r2SCAN+rVV10 gives Im-3m Nb(100) on Pm-3m Mg3NF3(100) a shortest distance across the interface of 2.07 angstrom and an interface dipole potential step ΔV of 1.48 eV.

r2SCAN+rVV10 gives silicon(100)/Cu₂ZnGeTe₄(001) a work of separation (WoS) of 1.57 J/m² and a shortest distance across the interface of 2.27 angstrom.

r2SCAN+rVV10 gives Cu₃Au(111) on nickel germanide (011) (MnP type) an interfacial cleavage energy of 2.29 J/m², a work of adhesion W_ad (at most 2γ_metal) of 2.29 J/m², a Young's contact angle of 66 ° and an interfacial separation of 1.79 angstrom.

r2SCAN+rVV10 gives bismuth oxytelluride (101)/cadmium fluoride (111) a work of separation (WoS) of 0.40 J/m², a shortest distance across the interface of 2.73 angstrom and an interface dipole potential step ΔV of -0.84 eV.

r2SCAN+rVV10 with HSE06 band edges predicts that tantalum diboride (10-11) on a gadolinium vanadate (110) substrate (remark: this method failed a lab check: a barrier's change between two metals on one substrate; 4f levels left out) has an electron barrier height of 0.47 eV and a hole barrier height of 3.99 eV.

r2SCAN+rVV10 gives K₃OI(100)/lead zirconate (001) a work of separation (WoS) of 1.93 J/m², a shortest distance across the interface of 1.96 angstrom and an interface dipole potential step ΔV of -2.17 eV.

DFT-r2SCAN predicts that CaPb₃/diamond(100) has an interfacial energy of 4.05 J/m².

r2SCAN+rVV10 with HSE06 band edges predicts that the vanadium pentoxide (001)/indium antimonide (110) heterojunction has a valence band offset E_v(V₂O₅) − E_v(InSb) of -2.58 eV and a conduction band offset E_c(V₂O₅) − E_c(InSb) of 0.17 eV.